First-principles data

Crystal  Space group  Case  Functional  Remark  Surface energy [J/m²]
Zr2TlN  P63/mmc  (10-11) surface  r²SCAN  -  1.5
Li3LuO3  R-3, No. 148  (0001) facet  r²SCAN  -  0.7
potassium hexachloromanganate(II)  R-3c, No. 167  (10-11) facet  r²SCAN  -  0.2
Cu4FeGe2S7  C2, No. 5  (201) facet  r²SCAN  may be polar  0.6
Fe8C  I4/mmm, No. 139  (211) facet  r²SCAN  -  2.6
Ge3TeSe2  P3m1, No. 156  (10-11) facet  r²SCAN+rVV10  -  0.5
Sr2LaSbO6  P21/c, No. 14  (11-1) facet  r²SCAN  -  1.1
ordered Mg1.5Zn0.5Au  Cmmm, No. 65  (111) facet  r²SCAN  -  1.0
WSeCl3  C2/m  (20-1) surface  r²SCAN  -  0.0
perovskite strontium hafnium sulfide  -  (101) facet  r²SCAN+rVV10  -  0.8
lutetia  Ia-3, No. 206  (111) facet  r²SCAN  -  1.2
NaCrGe2O6  C2/c  (11-1) surface  r²SCAN+U  perhaps lowered by a distortion  1.2
Er2CuGe4O12  P-1  (010) surface  r²SCAN  -  0.8
Mg2MnPd6  Pnma  (011) surface  r²SCAN  -  1.4
CsGeB3O7  Pna21, No. 33  (110) facet  r²SCAN  -  0.5
YCrB4  Pbam, No. 55  (110) facet  PBEsol  -  3.1